In3BiTe4 (I4/mmm) by PET-MAD-S 1.6 (machine-learned potential) => C44 9.35 GPa, Poisson's ratio from the Hill-averaged bulk and shear moduli 0.325, longitudinal sound speed in the polycrystalline material 2.898 km/s, shear sound speed (polycrystalline) 1.476 km/s, Debye temperature from elastic wave velocities 155.6 K
Pd6SiSb (P4/mmm) by MACE-MPA-0 (machine-learned potential) => C44 56.00 GPa, Poisson's ratio from the Hill-averaged bulk and shear moduli 0.367, longitudinal sound speed in the polycrystalline material 4.570 km/s, shear sound speed (polycrystalline) 2.097 km/s, Debye temperature from elastic wave velocities 281.0 K
BaLaTi2N5 (P4/mmm), on the lattice of BaLaTi2O5 by SevenNet-l3i5 (machine-learned potential) => C44 68.82 GPa, Poisson's ratio from the Hill-averaged bulk and shear moduli 0.331, longitudinal sound speed in the polycrystalline material 6.495 km/s, shear sound speed (polycrystalline) 3.267 km/s, Debye temperature from elastic wave velocities 455.5 K
tetragonal Rh3Mn2Li (P4/mmm, no. 123) by PET-OMat-S (machine-learned potential) => C44 80.37 GPa, Poisson's ratio from the Hill-averaged bulk and shear moduli 0.301, longitudinal sound speed in the polycrystalline material 5.086 km/s, shear sound speed (polycrystalline) 2.715 km/s, Debye temperature from elastic wave velocities 382.0 K
cubic Mo3V (Fm-3m, no. 225), 5 GPa by optB88-vdW => C44 86.58 GPa, Poisson's ratio from the Hill-averaged bulk and shear moduli 0.321, longitudinal sound speed in the polycrystalline material 6.597 km/s, shear sound speed (polycrystalline) 3.386 km/s, Debye temperature from elastic wave velocities 458.2 K
hexagonal Ni3Ir3Mo2 (P-6m2, no. 187) by PET-OMat-S (machine-learned potential) => C44 107.2 GPa, Poisson's ratio from the Hill-averaged bulk and shear moduli 0.301, longitudinal sound speed in the polycrystalline material 5.525 km/s, shear sound speed (polycrystalline) 2.945 km/s, Debye temperature from elastic wave velocities 411.9 K
tetragonal C3S (Ca3SiO5) (I4/mcm, no. 140) by SevenNet-0 (machine-learned potential) => C44 64.32 GPa, Poisson's ratio from the Hill-averaged bulk and shear moduli 0.259, longitudinal sound speed in the polycrystalline material 7.081 km/s, shear sound speed (polycrystalline) 4.036 km/s, Debye temperature from elastic wave velocities 573.4 K
trigonal Mo3W2Nb4 (P-3m1, no. 164) by PET-OMAD-S (machine-learned potential) => C44 82.67 GPa, Poisson's ratio from the Hill-averaged bulk and shear moduli 0.349, longitudinal sound speed in the polycrystalline material 5.173 km/s, shear sound speed (polycrystalline) 2.491 km/s, Debye temperature from elastic wave velocities 328.6 K
tetragonal Sn2CuBeAs4 (I-4, no. 82) by PET-MAD-S 1.6 (machine-learned potential) => C44 42.06 GPa, Poisson's ratio from the Hill-averaged bulk and shear moduli 0.301, longitudinal sound speed in the polycrystalline material 4.356 km/s, shear sound speed (polycrystalline) 2.322 km/s, Debye temperature from elastic wave velocities 271.5 K
tetragonal Li2ZnSiTe4 (I-42m, no. 121) by PET-OMat-S (machine-learned potential) => C44 15.51 GPa, Poisson's ratio from the Hill-averaged bulk and shear moduli 0.287, longitudinal sound speed in the polycrystalline material 3.381 km/s, shear sound speed (polycrystalline) 1.848 km/s, Debye temperature from elastic wave velocities 198.7 K
KGdRu2O6 (P4/mmm) by SevenNet-l3i5 (machine-learned potential) => C44 51.72 GPa, Poisson's ratio from the Hill-averaged bulk and shear moduli 0.350, longitudinal sound speed in the polycrystalline material 6.211 km/s, shear sound speed (polycrystalline) 2.986 km/s, Debye temperature from elastic wave velocities 432.3 K
trigonal Al3Ag5 (P3m1, no. 156) by GGA-PBEsol => C44 33.47 GPa, Poisson's ratio from the Hill-averaged bulk and shear moduli 0.357, longitudinal sound speed in the polycrystalline material 4.411 km/s, shear sound speed (polycrystalline) 2.082 km/s, Debye temperature from elastic wave velocities 274.7 K
tetragonal Nb4Si3 (I4/mmm, no. 139) by PET-OMat-S (machine-learned potential) => C44 48.44 GPa, Poisson's ratio from the Hill-averaged bulk and shear moduli 0.324, longitudinal sound speed in the polycrystalline material 6.259 km/s, shear sound speed (polycrystalline) 3.195 km/s, Debye temperature from elastic wave velocities 420.6 K
rhombohedral ZnCd4SeTe4 (R3m, no. 160) by Stillinger-Weber (force field) => C44 18.86 GPa, Poisson's ratio from the Hill-averaged bulk and shear moduli 0.300, longitudinal sound speed in the polycrystalline material 3.610 km/s, shear sound speed (polycrystalline) 1.929 km/s, Debye temperature from elastic wave velocities 203.2 K
tetragonal Mo5W4Al (P4/mmm, no. 123) by EAM (force field) => C44 107.5 GPa, Poisson's ratio from the Hill-averaged bulk and shear moduli 0.297, longitudinal sound speed in the polycrystalline material 5.509 km/s, shear sound speed (polycrystalline) 2.962 km/s, Debye temperature from elastic wave velocities 390.9 K
tetragonal Sc4InN5 (I4/m, no. 87) by PET-MAD-S 1.6 (machine-learned potential) => C44 156.0 GPa, Poisson's ratio from the Hill-averaged bulk and shear moduli 0.199, longitudinal sound speed in the polycrystalline material 8.467 km/s, shear sound speed (polycrystalline) 5.188 km/s, Debye temperature from elastic wave velocities 753.8 K
rhombohedral Ga6Se3S2 (R-3m, no. 166) by PET-OMat-S (machine-learned potential) => C44 24.09 GPa, Poisson's ratio from the Hill-averaged bulk and shear moduli 0.287, longitudinal sound speed in the polycrystalline material 3.669 km/s, shear sound speed (polycrystalline) 2.006 km/s, Debye temperature from elastic wave velocities 241.8 K
rhombohedral Cu4GeTe5 (R-3m, no. 166) by GGA-PBEsol => C44 44.91 GPa, Poisson's ratio from the Hill-averaged bulk and shear moduli 0.332, longitudinal sound speed in the polycrystalline material 3.943 km/s, shear sound speed (polycrystalline) 1.979 km/s, Debye temperature from elastic wave velocities 241.1 K
tetragonal Zn3BeTe4 (I-42m, no. 121) by PET-OMAD-S+D3(BJ) (machine-learned potential) => C44 37.66 GPa, Poisson's ratio from the Hill-averaged bulk and shear moduli 0.288, longitudinal sound speed in the polycrystalline material 4.010 km/s, shear sound speed (polycrystalline) 2.189 km/s, Debye temperature from elastic wave velocities 247.2 K
tetragonal Ga2Ir3Ta (P4/mmm, no. 123), 5 GPa by GGA-PBEsol => C44 135.2 GPa, Poisson's ratio from the Hill-averaged bulk and shear moduli 0.315, longitudinal sound speed in the polycrystalline material 5.074 km/s, shear sound speed (polycrystalline) 2.636 km/s, Debye temperature from elastic wave velocities 363.9 K
cubic tantalum monoboride (TaB) (Fm-3m, no. 225), lattice parameters set to TaC values by AM05 => C44 152.7 GPa, Poisson's ratio from the Hill-averaged bulk and shear moduli 0.253, longitudinal sound speed in the polycrystalline material 6.726 km/s, shear sound speed (polycrystalline) 3.865 km/s, Debye temperature from elastic wave velocities 576.1 K
InGaAl2Sb4 (R3m) by GGA-PBEsol => C44 23.61 GPa, Poisson's ratio from the Hill-averaged bulk and shear moduli 0.277, HV (empirical estimate) 3.945 GPa, longitudinal sound speed in the polycrystalline material 4.136 km/s, shear sound speed (polycrystalline) 2.298 km/s, Debye temperature from elastic wave velocities 244.0 K
tetragonal GaZn3In4Zr8 (I4/mmm, no. 139) by PET-OMat-S (machine-learned potential) => C44 68.29 GPa, Poisson's ratio from the Hill-averaged bulk and shear moduli 0.323, longitudinal sound speed in the polycrystalline material 4.386 km/s, shear sound speed (polycrystalline) 2.244 km/s, Debye temperature from elastic wave velocities 273.8 K
tetragonal PbTiMg2 (P4/mmm, no. 123), lattice parameters set to Mg2TiHg values by MACE-MPA-0 (machine-learned potential) => C44 57.92 GPa, Poisson's ratio from the Hill-averaged bulk and shear moduli 0.259, longitudinal sound speed in the polycrystalline material 4.473 km/s, shear sound speed (polycrystalline) 2.551 km/s, Debye temperature from elastic wave velocities 312.8 K